With MVS, we obtain for CoMnSe2 (#115) a net spin moment of 1.6 μB/atom.
With DFT (PBEsol), we obtain for the (10-11) facet of Fe6V7 (#166) (4.0 Å thick film) (remark: doubtful) a net spin moment of 1.0 μB/atom.
Calculations on a two-dimensional (2D) nanosheet of chromium thiochloride (#156) (3-layer-thick film) with rVV10 yield a net spin moment of 1.0 μB/atom.
Calculations on CrInBF6 (#1) with HSE06 hybrid DFT yield a net spin moment of 0.4 μB/atom.
With r2SCAN meta-GGA, we obtain for the (110) facet of InFe2Nb (#225) (8.6 Å thick film) a net spin moment of 1.1 μB/atom.
Calculations on the (100) surface of PuIr2Si2 (P4/nmm) (8.2 Å film) with DFT (PBEsol) (remark: not the ground state) yield a net spin moment of 1.0 μB/atom.
Calculations on the (110) facet of NiCo2Fe (#99) (3.5 Å thick film) with HSE06 hybrid DFT yield a net spin moment of 2.0 μB/atom.
With DFT (PBEsol), we obtain for the (010) facet of Co2FeScSb2 (#31) (8.2 Å thick film) a net spin moment of 0.5 μB/atom.
With PBEsol+U, we obtain for the (001) facet of AlVF5 (#71) (3.8 Å thick film) a net spin moment of 0.4 μB/atom.
Calculations on the (100) facet of MnCu2SiS4 (#121) (10.6 Å thick film) with WC yield a net spin moment of 0.6 μB/atom.
Calculations on Na2IrO4 (C2/m) with DFT (PBEsol) yield a net spin moment of 0.1 μB/atom.
Calculations on the (010) facet of ErSeO3Cl (#62) (10.4 Å thick film) with HSE06 hybrid DFT yield a net spin moment of 0.5 μB/atom.
Calculations on CrMnTiO6 (#149) with MS2 (remark: not the ground state) yield a net spin moment of 0.6 μB/atom.
With r2SCAN meta-GGA, we obtain for MnTiTe8 (#89) a net spin moment of 0.4 μB/atom.
With HSE12, we obtain for the (11-20) facet of PdCo6Fe (#156) (3.8 Å thick film) (remark: doubtful: the run may have ended in a false, metastable or unconverged electronic or spin state) a net spin moment of 1.9 μB/atom.
Calculations on MoGeO4 (#109) with DFT-LDA yield a net spin moment of 0.2 μB/atom.